## orthorhombic Sn2Ge8Se5STe4 (space group Amm2, orthorhombic)
DFT (LDA) results
calculated band gap: 0.3 eV

## tetragonal TaCu3Zn2 (space group P4/mmm, tetragonal)
DFT-HSE06 results
density of states within about 0.4 eV of the Fermi level: 0.324 states/eV per atom

## RbSrCl2Br (space group P4/mbm), (101) surface, 7.0 Å film
DFT-HSE06 results
remark: doubtful: the cells may differ in a second way, such as a distortion that only some of them made, so their differences needn't come from the stated change
ionization potential: 6.8 eV

## orthorhombic AcScO3 (space group Imma, orthorhombic), neutral Ac-on-Sc antisite defect (Ac_Sc), 30 atoms per supercell
DFT-HSE06 results
calculated widest gap near the Fermi level: 5.163 eV
calculated gap between filled and empty levels: 5.163 eV

## rhombohedral CaMgAu2 (space group R-3m, rhombohedral), (11-20) face, thickness t = 11.6 Å
DFT-r2SCAN results
density of states within about 0.2 eV of the Fermi level: 0.369 states/eV per atom

## MnGaGe (space group P4/nmm), Al substituting for Ge, 1 in 8
PBEsol+DMFT results
remark: doubtful: the result may owe much to the strain of another method's geometry
largest lasting moment of a d shell in the paramagnet: 2.248 μB
largest instantaneous moment of a d shell: 2.786 μB

## tetragonal Ag12InSn3 (space group P4/mmm, tetragonal), neutral Ag vacancy (V_Ag) (site 4 of 5), supercell size: 32 atoms, reference: pure elements
r²SCAN+SOC results
remark: doubtful: it includes the strain energy of another functional's geometry
formation energy: 0.5 eV

## monoclinic Pb3Sn2HgTe6 (space group Pm, monoclinic), neutral Sn vacancy (V_Sn) (site 1 of 2), supercell size: 24 atoms, reference: pure elements
PET-MAD-S 1.6 (machine-learned potential) results
formation energy: 0.8 eV

## CoNiZnGe (space group F-43m), neutral Ge-on-Ni antisite, 32-atom cell, from the pure elements
DFT-r2SCAN results
formation energy: 3.3 eV

## trigonal Sn3Sb2Se6 (space group P-31m, trigonal), substitutional Al on the Sn site (Al_Sn) (site 2 of 2), 1/9 substitution
vdW-DF-cx results
remark: doubtful
density of states within about 0.4 eV of the Fermi level: 0.253 states/eV per atom

## orthorhombic Cu2O3 (space group Fdd2, orthorhombic), (1 1 0) face, thickness t = 11.2 Å
DFT-HSE06 results
calculated band gap: 0.9 eV

## hexagonal La2O3, substitutional Ge on the O site (Ge_O) (6-fold site), 1/18 substitution
DFT-HSE06 results
net spin moment of the cell: 2 μB
largest spin moment on one atom: 0.676 μB

## monoclinic Na2MnTiS4 (space group P2/m, monoclinic), substitutional Fe on the Mn site (Fe_Mn), 1/4 substitution
DFT-PBEsol results
substitution energy: 0.8 eV

## orthorhombic Yb2Co3NiSi4 (space group C222, orthorhombic)
MACE-MPA-0 (machine-learned potential) results
bulk modulus: 115 GPa

## cubic CaPtPdIn (space group F-43m, cubic), (1 1 0) face, thickness t = 4.7 Å
DFT-r2SCAN results
remark: doubtful
density of states within about 0.2 eV of the Fermi level: 0.302 states/eV per atom

## orthorhombic Mg2AgF5 (space group Cmcm, orthorhombic)
GW (G0W0@r²SCAN) results
calculated widest gap near the Fermi level: 5.669 eV
calculated gap between filled and empty levels: 5.669 eV

## RhPCl2, sheet
AM05 results
remark: doubtful
ionization potential: 6.8 eV

## orthorhombic Mg2SnGeN4 (space group Pmn2_1, orthorhombic), substitutional Cu on the Mg site (Cu_Mg), 1/8 substitution
DFT (LDA) results
net spin moment of the cell: 1 μB
largest spin moment on one atom: 0.425 μB

## trigonal Sc6WSb2 (space group P31m, trigonal), substitutional Zr on the Sc site (Zr_Sc) (11-fold site), 1/18 substitution
optPBE-vdW results
remark: doubtful: it includes the strain energy of another functional's geometry
substitution energy: 0.3 eV

## tetragonal Fe5AlSi4 (space group P4/mmm, tetragonal), (1 0 1) face, thickness t = 5.4 Å
PBEsol+SOC results
surface energy: 3.2 J/m2

## tetragonal CsPb2F5 (space group I4/mmm, tetragonal)
SevenNet-l3i5 (machine-learned potential) results
lowest optical phonon at the zone centre (negative if imaginary): 42.20 cm⁻¹

## cubic ZrCu4Zn (space group F-43m, cubic), neutral Cu-on-Zr antisite defect (Cu_Zr), supercell size: 24 atoms, reference: pure elements
DFT-r2SCAN results
formation energy: 1.8 eV

## trigonal Ir2RhGa6 (space group P-3m1, trigonal), neutral Ir vacancy (V_Ir), 36 atoms per supercell
r²SCAN+SOC results
density of states within about 0.4 eV of the Fermi level: 0.406 states/eV per atom

## ZrTeS4, Br substituting for S (next to 2 Te and 1 Zr) in a sheet, 1 in 48
r²SCAN+D3(BJ)-ATM results
net spin moment of the cell: 1 μB
largest spin moment on one atom: 0.173 μB

## Zr2PdSb3 (space group P-4m2), neutral Sb vacancy (5-fold site), 24-atom cell, from the pure elements
PET-OMAD-S (machine-learned potential) results
formation energy: 2.6 eV

## orthorhombic Mg2YAg (space group Cmcm, orthorhombic), neutral Ag-on-Mg antisite defect (Ag_Mg), supercell size: 32 atoms, reference: pure elements
DFT-r2SCAN results
formation energy: 0.0 eV

## LiSbO2 (space group P21/m)
DFT-PBEsol results
bulk modulus: 22 GPa

## NiAu5In4 (space group P-1), Ga substituting for In (next to 4 Au and 2 Ni), 1 in 12
DFT-PBEsol results
substitution energy: 0.0 eV

## Sn2S3Te, sheet
N12 results
electron affinity: 5.1 eV

## cubic Rb2NbCl6 (space group Fm-3m, cubic), (1 1 1) face, thickness t = 11.5 Å
DFT-PBEsol results
density of states within about 0.2 eV of the Fermi level: 1.161 states/eV per atom

## triclinic Y6BiP2Te3 (space group P-1, triclinic)
HISS results
density of states within about 0.4 eV of the Fermi level: 0.274 states/eV per atom

## tetragonal La3Ni2N3P2 (space group I4/mmm, tetragonal), (1 0 0) face, thickness t = 7.5 Å
DFT-r2SCAN results
mean distance to the nearest neighbour: 2.105 Å
distance between the film's outermost nuclei: 5.934 Å
shortest distance between two atoms: 1.699 Å